Calculated properties

r2SCAN with HSE06 band edges predicts that Ir on the C site (Ir_C) in orthorhombic silicon carbodiimide nitride [Aea2] has a zero phonon line (electron capture at charge 0) of 3.21 eV, a relaxation energy (electron capture at charge 0) of 0.82 eV and an emission width at 300 K (electron capture at charge 0) of 0.68 eV. r2SCAN-D4//ωB97X-D3(BJ) gives the gas-phase dissociative ionization e⁻ + As(NH2)(OtBu)2 → As(OtBu)2 + NH2⁺ + 2 e⁻ (remark: not checked against measurements) a thermochemical threshold energy at 0 K of 13.99 eV. r2SCAN+rVV10 gives the band of the bend of OH bonded to two Zn (mixed with the bend of OH bonded to Ga and In; the lower in wavenumber of 2 such; one mode per cell) at the reacting site after the step O-SiH3* + H2O → O-SiH2(OH)* + H2 (earlier: SiH3(NiPr2) binds at O-H and loses NiPr2 as HNiPr2) on amorphous InGaZnO4 with 6.9 OH/nm² (A_cell = 1.2 nm²) (remark: one small patch, and a learned potential made the glass; the product may have lower forms) a share of the named motion in the band of 66 %. rev-vdW-DF2 predicts that an ordered monolayer of the amine C6H7N (R-NH2 → RNH2*, R = phenyl) on bare θ-TaN(0001), ending in Ta (surface density 3.36 molecules per nm², 1 in each cell) (remark: this kind of calculation missed its lab check; a ring has leant over, and binds through its carbons) has a monolayer thickness (from the uncoated surface's top atom to the molecules', not counting H) of 3.8 Å. r²SCAN gives interstitial O near the interface of amorphous HfO2 on amorphous In3GaZn2O8 (1.0 Å into the amorphous HfO2 from interface 1, bonded to 2 Hf + 1 O + 1 Zn at charge +2, bonded to 1 Hf + 1 In + 1 Zn at charge -2) (remark: one site in one model; shallow levels aren't counted) a stable charge with the Fermi level at the VBM of amorphous In3GaZn2O8 of 1 e and a stable charge with the Fermi level at the CBM of amorphous In3GaZn2O8 of -2 e. optB86b-vdW on r2SCAN geometries predicts that Pd on V's site in V2N [P-31m] (rich limits set by the pure elements or spontaneous vacancies, ignoring other compounds) (remark: not checked against measurements) has a solution energy (V-rich, Pd from bulk Pd) of 2.92 eV and a solution energy (N-rich, Pd from bulk Pd) of 1.27 eV. r2SCAN+rVV10 predicts that the band of the antisymmetric Si-C stretch of CH3 bonded to Si (mixed with the rock of CH3 bonded to Si; 2 modes per cell) at the reacting site after the step Si-H* + SiMe3(NMe2) → Si-SiMe3* + HNMe2 on Si0.5Ge0.5(100)-(2×1) at 1 ML H coverage (one H on each dimer atom) (A_cell = 1.2 nm²) (remark: one random arrangement of the alloy; the product may have lower forms) has a harmonic wavenumber (intensity-weighted mean) of 693 cm-1 and a harmonic wavenumber with D in place of H of 546 cm-1. PBEsol + defect scattering theory gives O at a vacancy of Cu near Cu on Al's site in orthorhombic Cu3Al intermetallic [Pmmn] (in the setting with a < b) (remark: not checked against measurements) a residual resistivity in the dilute limit (averaged over directions) of 15.3 μΩ cm per at.%. r²SCAN predicts that an O atom (bonded to 1 In and 2 Ga; 2.96 Å from the defect) at interstitial H (charge -1; as a hydroxyl; nearest metals Ga at 2.4 Å, In at 2.7 Å, In at 2.8 Å, Ga at 2.8 Å and In at 3.0 Å) in amorphous indium gallium oxide with an atomic In:Ga ratio of 2:1 (remark: not checked against measurements; a learned potential made the glass; it may ionize in a larger cell; metals trap two of the electrons, and in HSE06 such forms are almost never as stable as charge +1; without the cell's charged background, about 0.2 eV higher per unit of positive charge; with the core hole its sign may differ) has an initial-state O 1s binding-energy shift (relative to its element's mean in the defect-free film) of -0.23 eV and an initial-state O 1s binding-energy shift (relative to the same atom without the defect) of -0.11 eV. PBEsol ΔSCF on r2SCAN geometries predicts that the P–In complex (P_Te–In_Cd) in zinc-blende cadmium telluride (charge 0, atom: P with 1 In at 2.51 Å and 3 Cd at 2.55 Å, part of the defect) (remark: such values missed their lab check, which had only other elements) has a core-level P 2p binding-energy shift (relative to P on Te's site at charge -1) of 0.58 eV. ωB97M-V/C-PCM//B3LYP-D4 predicts that the aqueous cleavage of the Hf-O bond of Hf(OH)2F-OHf(OH)3 (a cluster model of HfO2) by H2O2 (keeping its O-O bond) (3 further explicit waters, etchant at 1 mol/L, a path on which the metal first binds the new group) (remark: this method missed its lab check; the change with temperature is unreliable; the metal has fewer neighbors than in many solids, so may react far more easily than its film; the metal may hold too few waters; ωB97M-V's barriers on metals are below measured ones; forms with a further bridge, which can be much lower, were left out) has a log10 of the Eyring rate per bond in s⁻¹ (80 °C, 1 mol/L of etchant) of 1.6. r2SCAN ΔSCF on r2SCAN+rVV10 geometries predicts that a Si atom (in C8H23N2Si; bonded to 2 H and 2 N, and to 2 Ru of the surface) of reacted SiH2(NEt2)2 (turned into C8H23N2Si (with H from the slab, on Ru)) on 1 ML H(fcc)/Ru(0001) (surface coverage 0.63 nm⁻²) (remark: its lab check passed, but had no case like this; other products may be lower) has a core-level Si 2p3/2 binding energy (from the Fermi level, calibrated to one measured line) of 101.12 eV. HSE gives the W–La complex (W_Hf–La_Hf) in monoclinic hafnia [P21/c] (charge -2, spin 3/2, about C1 symmetry, nucleus: Hf with 7 O at 2.01 to 2.25 Å, 3.87 Å from the atom with the most spin) (remark: hardly checked against measurements for such a metal; the isotropic part lacks core polarization) a principal ¹⁷⁷Hf hyperfine value (smallest in size) of 4.41 MHz, a principal ¹⁷⁷Hf hyperfine value (middle in size) of 5.24 MHz and a principal ¹⁷⁷Hf hyperfine value (largest in size) of 5.54 MHz. HSE gives Sc on Hf's site near the interface of monoclinic HfO2(001) on amorphous SiO2 (1.1 Å from interface 2 on the m-HfO2 side, 7-fold O-coordinated site) (remark: one site in one model; involves a charge at which the stack's own anions bond to each other; this method missed its lab check; includes rebonding) a mass-weighted displacement ΔQ between the charge states (+1/-1) of 9.7 amu^½ Å. HSE gives N-decorated O vacancy near the interface of amorphous Al2O3 on amorphous InGaZnO4 (distance from interface 2 into the amorphous InGaZnO4: 0.7 Å) (remark: one site in one model; a metastable level; the glass itself may hold the carrier; the passivant doesn't stay bonded at the defect; includes a wider rearrangement of the stack; an unsure charge correction; its depth differs with its charge; this method missed its lab check) a transition level above valence band of amorphous InGaZnO4 (+5/+4) of 1.95 eV. HSE gives the F–S complex (F_i–S_O) in α-quartz silica (ground-state configuration in each charge state) (remark: it may have changed its form; not checked against measurements) a change in formation energy at +2% biaxial strain in the (001) plane (charge -1, Fermi level at the valence band top) of -329 meV. optB88-vdW//rev-vdW-DF2 gives the elementary step Si2H6* → SiH3SiH2* + H* on NiSi(111) (Ni/Si termination, Cl precoverage 6.9 nm⁻²) (lateral cell area: 1.16 nm²) (remark: the same calculation in rev-vdW-DF2 missed its lab check on clean surfaces' barriers; the surface itself rearranges; any barrier to entering the layer is left out) an energy of the transition state relative to the gas-phase reactant of -0.02 eV. HSE gives a Ca interstitial (Ca_i) in tetragonal rutile tin dioxide (at the energy minimum of the migration path) (remark: not checked against measurements) a lowest principal value of the elastic dipole (positive if it expands the crystal) (charge +2, Fermi level at the valence band top) of 10.6 eV, a middle principal value of the elastic dipole (positive if it expands the crystal) (charge +2, Fermi level at the valence band top) of 20.0 eV and a highest principal value of the elastic dipole (positive if it expands the crystal) (charge +2, Fermi level at the valence band top) of 27.5 eV. RPBE on r2SCAN geometries predicts that dissolved Ca in HfN [Fm-3m] (rich limits set by the pure elements or spontaneous vacancies, ignoring other compounds) (remark: the same calculation in r2SCAN missed its lab check) has an equilibrium activation energy of diffusion by Hf vacancies, from its most stable site (Hf-rich) of 5.14 eV and an equilibrium activation energy of diffusion by Hf vacancies, from its most stable site (N-rich) of 4.38 eV. optB88-vdW//rev-vdW-DF2 predicts that the reaction Ti(CH3)2Cp2* + H* → Ti(CH3)Cp2* + CH4* on Si-terminated C54-TiSi2(111) precovered with 13.2 H per nm² (lateral cell area: 1.82 nm²) (remark: the same calculation in rev-vdW-DF2 missed its lab check on clean surfaces' barriers; the surface itself rearranges; the layer rearranges into a lower form than its reference; the layer has a lower arrangement that the search missed; the search may have missed a lower arrangement of the layer; may include a further rebuilding of the surface; only an estimate, as no saddle converged) has an activation barrier from the separately adsorbed reactants of 1.19 eV. r2SCAN+rVV10 predicts that one H2O molecule in a-Nb2O5 (at one cell's bottleneck, in a ring of 8 Nb and 8 O atoms, centred 2.13 Å from the nearest atom of the undisturbed glass, closest contact H to O 1.68 Å, at the transition state) (remark: a learned potential made the glass; for the intact gas, which may also react with the glass; the energy may include a settling of the glass; a lower path may be missing) has a Bader charge of the molecule of 0.00 e, a longest bond length in the molecule of 0.980 Å, a largest displacement of an atom of the glass of 0.43 Å and a strain energy of the glass of 0.62 eV. HSE gives the C–Al complex (C_O–Al_Zr) in monoclinic zirconium dioxide [P21/c] (charge +2, spin 1/2, on the O site with 3 Zr at a mean 2.09 Å, about C1 symmetry, nucleus: O with 1 C at 1.38 Å and 2 Zr at 2.13 to 2.19 Å, 1.38 Å from the atom with the most spin) an isotropic ¹⁷O hyperfine coupling a of -5.85 MHz, an axial ¹⁷O hyperfine coupling b (A∥ = a + 2b) of -10.8 MHz, a quadrupole coupling eQVzz/h of ¹⁷O of -6.79 MHz, a field-gradient asymmetry η of 0.80, a net spin on the atom (in its Voronoi cell) of 0.069 electrons and a net s spin on the atom (in its PAW sphere) of 0.001 electrons. r²SCAN predicts that Al diffusion along the coincidence interface of Ru(0001) with O-terminated α-quartz SiO2(0001) (13:4 heterointerface supercell, azimuthal angle 13.9°, misfit strain of -0.9% and -0.9% accommodated in SiO2) (remark: this method missed its lab check; an idealized interface) has an energy of the substitutional Al above the most stable state of Al there of 1.44 eV and an energy of the Al interstitial or interstitialcy above the most stable state of Al there of 0.00 eV. HSE06 ΔSCF on r2SCAN+rVV10 geometries gives a surface F atom (bonded to Al; 0.1 Å below the adsorbate-free surface's top heavy atom; one of 2 alike) beside reacted SiH2Cl2 (split into ClH2Si (on Al and F) and Cl (on Al)) on AlN(0001), with three F for every four top Al atoms (coverage 1.00 per nm²) (remark: its lab check passed, but had no case like this; the slab has an unscreened polarization field; the slab's own field lowers the top's lines by roughly 0.55 eV against the substrate's; other products may be lower) a core-level F 1s binding energy (from the vacuum level of the adsorbate-free surface, calibrated to one measured line) of 690.56 eV. RPBE on rescaled rev-vdW-DF2 geometries predicts that substitutional Mo at a top-layer Al site of the Al/Ru-terminated RuAl(110) surface (remark: the same calculation in rev-vdW-DF2 missed its lab check on pure metals) has a substitution energy (Mo taken from solid Mo, Al returned to solid Al) of 1.03 eV and a segregation energy (from the like site 4.2 Å deep, negative if this site is favored) of 0.46 eV. r²SCAN gives an In atom (bonded to 5 O; to 6 O without the defect; 3.54 Å from the defect) at an O vacancy (charge 0; the missing O was bonded to 2 Ga; nearest metals Ga at 1.6 Å, Ga at 1.7 Å, Ga at 2.6 Å, In at 3.3 Å and In at 3.5 Å) in amorphous In-Ga oxide (In:Ga = 1:2) (remark: such values missed their lab check, which had only other elements; a learned potential made the glass) a quadrupole coupling C_Q of ¹¹⁵In of 287 MHz and a field-gradient asymmetry η of 0.22. G0W0@ωB97X-D3(BJ)//ωB97X-D3(BJ) predicts that gaseous SbH2I (name: dihydridoiodoantimony) has a binding energy of occupied level 1 (counted from the highest, with levels of like energy grouped) of 9.3 eV. rev-vdW-DF2 gives an ordered monolayer of the alcohol C12H26O (R-OH → RO* + ½ H2, R = dodecyl) on bare Rh(111) (5.36 molecules per nm², 1 per cell) a number of gauche bonds in the tails of 0 per cell, a mean number of bonds to the surface of 2 per molecule and a mean bond length from the molecule's O to the surface's Rh of 2.12 Å. r²SCAN gives an O atom (bonded to 4 Zn at 1.90 to 2.32 Å) in amorphous gallium zinc oxide with an atomic Ga:Zn ratio of 1:5 (defect-free quenched configuration #3) (remark: such values missed their lab check; a learned potential made the glass) a quadrupole coupling C_Q of ¹⁷O of 2.83 MHz and a field-gradient asymmetry η of 0.35. rev-vdW-DF2 gives Al(CH3)3* → Al(CH3)2* + CH3* on the Al/Ni-terminated NiAl(110) surface with 1.2 iPr-dad nm⁻² preadsorbed (1.64 nm² cell, iPr-dad: 1,4-diisopropyl-1,4-diazabutadiene) (remark: this method missed its lab check on clean surfaces' barriers) an activation barrier from the adsorbed reactant of 0.19 eV, a reverse activation barrier from the separately adsorbed products of 0.30 eV and an energy of the transition state relative to the gas-phase reactant of -0.84 eV. r2SCAN+rVV10 gives Sn_ad on free-standing ML InSe (remark: a further charge may be stable) a most stable charge with Fermi level in mid gap of 1 e. r²SCAN predicts that an O vacancy with added 2 H near the interface of SiO2 on Si0.75Ge0.25(110) strained to Si (distance from interface 1 into the amorphous SiO2: 0.3 Å) (remark: one site in one model; includes a wider rearrangement of the stack; not checked against measurements) has a binding energy (positive if bound) relative to 2 free H atoms (charge -1 before and after) of 4.18 eV and a binding energy (positive if bound) relative to 2 free H atoms (charge -2 before and after) of 3.74 eV.